r2SCAN+rVV10 gives orthorhombic Mg<sub>2</sub>YNi in Cmcm a density of states within about 0.2 eV of the Fermi level of 0.576 states/eV per atom.

PBEsol gives a neutral Rh-on-Al antisite (Rh<sub>Al</sub>) (8-fold site) in tetragonal Rh<sub>5</sub>CuAl<sub>4</sub> in P4/mmm (40-atom cell) a density of states within about 0.4 eV of the Fermi level of 0.537 states/eV per atom.

SCAN gives Ru3Pt2 in I4/mmm a density of states within about 0.4 eV of the Fermi level of 1.007 states/eV per atom.

r2SCAN predicts that a neutral Mn-on-V antisite (14-fold site) in V3WMn4 in Pmmm (32-atom cell, from the pure elements) (remark: doubtful) has a formation energy of 0.48 eV.

EAM (force field) gives cubic Ti<sub>2</sub>MoAu in Fm-3m a lowest optical phonon at the zone centre (negative if imaginary) of 128.8 cm⁻¹.

PET-OMat-S (machine-learned potential) gives a neutral missing S atom (v<sub>S</sub>) (next to 3 Cd and 1 Zn) in monoclinic Cd<sub>3</sub>Zn<sub>2</sub>S<sub>2</sub>Te<sub>3</sub> in Cm (30-atom cell, from the pure elements) a formation energy of 2.75 eV.

HSE06 gives the (1 0 0) facet of tetragonal LiSrBi in P4/nmm (7.2 Å film) a calculated smallest direct gap of 0.921 eV.

HSE06 gives Ge-site In (In<sub>Ge</sub>) in tetragonal Co<sub>2</sub>Ge in P4/nmm (1 in 8) a density of states within about 0.4 eV of the Fermi level of 0.277 states/eV per atom, a spin polarisation near the Fermi level of 11.45 %, a net spin moment of the cell of 28.58 μB and a largest spin moment on one atom of 2.098 μB.

PBEsol predicts that Ir-site Fe (Fe<sub>Ir</sub>) in cubic Nb<sub>3</sub>Ir in Pm-3n (1 in 8) has a density of states within about 0.4 eV of the Fermi level of 0.776 states/eV per atom.

PET-OMAD-S (machine-learned potential) predicts that In-site Mg (Mg<sub>In</sub>) (site 2 of 4) in tetragonal In<sub>7</sub>P<sub>5</sub>As<sub>2</sub> in I-4m2 (1 in 14) has a substitution energy of 0.03 eV.

r2SCAN+D3(BJ) predicts that a neutral missing Se atom (v<sub>Se</sub>) (site 3 of 3) in trigonal HfSn<sub>2</sub>Se<sub>6</sub> in P-3m1 (36-atom cell, from the pure elements) has a formation energy of 1.65 eV.

vdW-DF-cx predicts that rhombohedral CaScAu<sub>4</sub>Al<sub>2</sub> in R-3m has a density of states within about 0.4 eV of the Fermi level of 0.408 states/eV per atom.

HSE06 gives monoclinic Cu<sub>4</sub>Ga<sub>3</sub>FeS<sub>8</sub> in C2 a largest spin moment on one atom of 3.833 μB.

HISS+SOC gives the (1 1 0) facet of cubic Cs<sub>2</sub>KRhCl<sub>6</sub> in Fm-3m (11.2 Å film) (remark: doubtful: it includes the strain energy of another functional's geometry) a surface energy of 0.21 J/m².

r2SCAN+D3(BJ)-ATM gives Ag substituting for Ir (13-fold site) in HfIr5Al4 in P4/mmm (1 in 20) (remark: doubtful: it includes the strain energy of another functional's geometry) a substitution energy of 2.27 eV.

N12 predicts that B substituting for C in Ti4C2PSe in P-6m2 (1 in 8) has a density of states within about 0.4 eV of the Fermi level of 0.448 states/eV per atom.